DFT results

When a (001)-oriented surface of tetragonal Zr2YN3 (I4/mmm, No. 139) (7.0 Å film) is calculated with DFT-PBEsol (remark: doubtful), the work function is 2.63 eV.

When monoclinic Ta5HfC6 (C2/m, No. 12) is calculated with OFR2 (remark: doubtful), the near-Fermi-level density of states (DOS, window half-width ≈ 0.4 eV) is 0.281 states/eV per atom.

When Ba substituting for Cs in tetragonal CsO2 (I4/mmm) (1 in 8) is calculated with MACE-MPA-0 (machine-learned potential), the substitution energy is -2.54 eV.

When half-Heusler ZrNiGe (F-43m) is calculated with MS-PBEl, the cell volume per atom is 16.7 A^3/atom.

When a neutral Li interstitial in PtPbAsO6 (P312) (27-atom cell) is calculated with DFT-HSE06, the near-Fermi-level density of states (DOS, window half-width ≈ 0.4 eV) is 0.202 states/eV per atom.

When an iron substitutional on copper (4-fold site) in monoclinic Al2Cu9Sr3 (C2/m, No. 12) (1 in 18) is calculated with DFT-r2SCAN, the near-Fermi-level density of states (DOS, window half-width ≈ 0.4 eV) is 0.429 states/eV per atom, the spin polarization near EF is -3.95 % and the largest on-site spin moment is 2.945 μ_B.

We ran r2SCAN+rVV10 on tetragonal AgRhMg5 (P4/mmm, No. 123) and found that its near-Fermi-level density of states (DOS, window half-width ≈ 0.4 eV) is 0.382 states/eV per atom.

We ran MS-B86bl on a (110) film of ScSbSe (about 11 Å thick (on the ordered crystal's own axes), with In for the outermost Sc) and found that its near-Fermi-level density of states (DOS, window half-width ≈ 0.2 eV) is 0.451 states/eV per atom.

We ran DFT-HSE06 on a nickel substitutional on gallium in hexagonal GaSrSi (P-6m2, No. 187) (1 in 8) and found that its substitution energy is -0.52 eV.

We ran MACE-MPA-0 (machine-learned potential) on neutral antisite ruthenium on the aluminum sublattice (site 1 of 2) in rhombohedral AlRuBa2O6 (R-3m, No. 166) (40-atom cell, from the pure elements) (remark: not the ground state) and found that its ΔEf is 4.78 eV.

We ran HISS on a (110)-oriented surface of cubic ZnIrTaMg (F-43m, No. 216) (13.3 Å film) and found that its work function is 4.42 eV.

We ran DFT-r2SCAN on tetragonal La4As2SbP (P4/mmm, No. 123) and found that its calculated VBM–CBM gap is 0.00 eV.

When a (10-10)-oriented surface of hexagonal Cu2Si (P-62m, No. 189) (4.0 Å film) is calculated with DFT-HSE06 (remark: doubtful), the near-Fermi-level density of states (DOS, window half-width ≈ 0.2 eV) is 0.321 states/eV per atom.

When a neutral Ga-on-Au antisite in LaAuGa2 (R-3m) (32-atom cell) is calculated with DFT-PBEsol, the near-Fermi-level density of states (DOS, window half-width ≈ 0.4 eV) is 0.467 states/eV per atom.

We ran DFT-r2SCAN on TaIrCu3Ni (R3m) and found that its ρ is 13.91 g cm⁻³, its average nearest-neighbor distance ⟨dNN⟩ is 2.487 Å, its cell length a is 4.724 Å, its lattice parameter c is 11.54 Å, its average distance d_avg from Cu to the 6 nearest atoms is 2.361 Å and its average distance d_avg from Ni to the 6 nearest atoms is 2.357 Å.

We ran DFT-PBEsol on a (10-11)-oriented surface of trigonal Al2LaC2 (P-3m1, No. 164) (8.2 Å film) (remark: doubtful) and found that its work function is 2.49 eV.

We ran r2SCAN+D3(BJ) on a sheet of monoclinic Mo2W3S5Se5 (Cm, No. 8) (1 layer) and found that its conduction-band effective mass is 0.41 m₀.

We ran rMS-RPBEl on a bismuth substitutional on copper in monoclinic H2CuSe2O6 (P2_1/c, No. 14) (1 in 4) (remark: not the ground state) and found that its net spin magnetisation per cell is 2 μ_B and its largest on-site spin moment is 0.518 μ_B.

We ran optB88-vdW on monoclinic AlZn2NaSeS3 (Cm, No. 8) and found that its conduction-band effective mass is 0.20 m₀.

We ran DFT-PBEsol on a tin substitutional on gallium in hexagonal GaNiV4C2 (P-6m2, No. 187) (1 in 4) and found that its substitution energy is 0.70 eV.

When a neutral tin-site vacancy (4-fold site) in rhombohedral Sn4Pd2Sb (R-3m, No. 166) (28-atom cell, from the pure elements) is calculated with DFT-r2SCAN, the ΔEf is 0.67 eV.

When a lead substitutional on tin in orthorhombic SnCoTi (Pnma, No. 62) (1 in 8) is calculated with DFT (LDA), the near-Fermi-level density of states (DOS, window half-width ≈ 0.4 eV) is 0.601 states/eV per atom.

When the (010) surface of MnSnSb2O8 (Cmmm) (6.8 Å film) is calculated with DFT-r2SCAN (remark: not the ground state), the surface energy σ is 0.60 J m⁻².

When a hafnium substitutional on titanium (site 2 of 2) in orthorhombic NbTi3Ge8 (C222, No. 21) (1 in 6) is calculated with r2SCAN+SOC, the near-Fermi-level density of states (DOS, window half-width ≈ 0.4 eV) is 0.306 states/eV per atom.